Calculations on FeNiRb2S4 (#70) with r²SCAN+rVV10 yield a nearest neighbours (Ni–S) of 2.19 Å, a nearest neighbours (Fe–S) of 2.20 Å and a nearest neighbours (Rb–S) of 3.42 Å.
Calculations on InK3Np2O9 (#164) with r²SCAN+U yield a nearest neighbours (Np–O) of 2.01 Å, a nearest neighbours (In–O) of 2.17 Å and a nearest neighbours (K–O) of 2.94 Å.
With DFT-r2SCAN, we obtain for ScW4Y (#216) a nearest neighbours (W–W) of 2.73 Å, a nearest neighbours (Sc–W) of 3.20 Å and a nearest neighbours (Y–W) of 3.20 Å.
With r²SCAN+rVV10, we obtain for Al2La2Se (#166) a nearest neighbours (Al–Al) of 2.54 Å and a nearest neighbours (La–Se) of 3.10 Å.
With DFT-r2SCAN, we obtain for Pd6PtZn2 (#136) a nearest neighbours (Pd–Pt) of 2.71 Å and a nearest neighbours (Pd–Zn) of 2.71 Å.
With r²SCAN+U+rVV10, we obtain for orthorhombic CrI2 a nearest neighbours (Cr–I) of 2.76 Å.
With r²SCAN+rVV10, we obtain for C15H17NO2S (P21) a nearest neighbours (H–N) of 1.02 Å, a nearest neighbours (C–H) of 1.08 Å, a nearest neighbours (C–C) of 1.39 Å and a nearest neighbours (O–S) of 1.44 Å.
With DFT-r2SCAN, we obtain for C3Ga3Ta4Ti2 (#15) a nearest neighbours (Ti–C) of 2.14 Å, a nearest neighbours (Ta–C) of 2.15 Å and a nearest neighbours (Ti–Ga) of 2.78 Å.
With DFT-r2SCAN, we obtain for BLiO3Rb2 (#5) a nearest neighbours (B–O) of 1.37 Å, a nearest neighbours (Li–O) of 1.98 Å and a nearest neighbours (Rb–O) of 2.73 Å.
Calculations on GdZnAl (P63/mmc) with DFT-r2SCAN yield a nearest neighbours (Zn–Al) of 2.59 Å and a nearest neighbours (Gd–Zn) of 3.16 Å.
With DFT-r2SCAN, we obtain for Zr3CuZn2 (P4/mmm) a nearest neighbours (Zr–Cu) of 2.83 Å and a nearest neighbours (Zr–Zn) of 2.87 Å.
Calculations on Au2ClCs6I2 (#12) with r²SCAN+rVV10 yield a nearest neighbours (Cs–Cl) of 3.49 Å, a nearest neighbours (Cs–Au) of 3.59 Å and a nearest neighbours (Cs–I) of 3.78 Å.
Calculations on BiLaO6RaSr (#2) with DFT-r2SCAN yield a nearest neighbours (Bi–O) of 2.10 Å, a nearest neighbours (La–O) of 2.35 Å, a nearest neighbours (Sr–O) of 2.58 Å and a nearest neighbours (Ra–O) of 2.77 Å.
With DFT-r2SCAN, we obtain for Al2Ca2MgO12Si3 (#2) a nearest neighbours (Si–O) of 1.59 Å, a nearest neighbours (Al–O) of 1.73 Å, a nearest neighbours (Mg–O) of 2.03 Å and a nearest neighbours (Ca–O) of 2.32 Å.
With r²SCAN+rVV10, we obtain for La3PSe2 (#164) a nearest neighbours (La–P) of 2.97 Å and a nearest neighbours (La–Se) of 3.04 Å.
With DFT-r2SCAN, we obtain for InMg3Ni (#12) a nearest neighbours (Mg–Ni) of 2.49 Å and a nearest neighbours (Ni–In) of 2.52 Å.
Calculations on Ir5Rh (#65) with DFT-r2SCAN yield a nearest neighbours (Ir–Ir) of 2.69 Å and a nearest neighbours (Rh–Ir) of 2.71 Å.
Calculations on Ni2Rh4Y3 (#2) with DFT-r2SCAN yield a nearest neighbours (Ni–Rh) of 2.54 Å, a nearest neighbours (Ni–Ni) of 2.55 Å and a nearest neighbours (Y–Rh) of 2.94 Å.
With r²SCAN+rVV10, we obtain for Br7CeK3 (#8) a nearest neighbours (Ce–Br) of 2.82 Å and a nearest neighbours (K–Br) of 3.14 Å.
With DFT-r2SCAN, we obtain for Ge2Na4Se6Yb (#5) a nearest neighbours (Ge–Se) of 2.37 Å, a nearest neighbours (Na–Se) of 2.95 Å and a nearest neighbours (Yb–Se) of 2.97 Å.
With r²SCAN+rVV10, we obtain for S4SnTa (#12) a nearest neighbours (Ta–S) of 2.45 Å and a nearest neighbours (Sn–S) of 2.59 Å.
With DFT-r2SCAN, we obtain for AuGe3La2 (#69) a nearest neighbours (Ge–Ge) of 2.47 Å, a nearest neighbours (Au–Ge) of 2.50 Å, a nearest neighbours (La–Ge) of 3.29 Å and a nearest neighbours (La–Au) of 3.33 Å.
With DFT-r2SCAN, we obtain for Ba9Sn3N2 (P-3m1) a nearest neighbours (Ba–N) of 2.54 Å and a nearest neighbours (Ba–Sn) of 3.91 Å.
Calculations on C8H16N6O6S2 (#2) with r²SCAN+rVV10 yield a nearest neighbours (H–N) of 1.01 Å, a nearest neighbours (C–H) of 1.08 Å, a nearest neighbours (C–N) of 1.33 Å, a nearest neighbours (C–C) of 1.39 Å and a nearest neighbours (O–S) of 1.46 Å.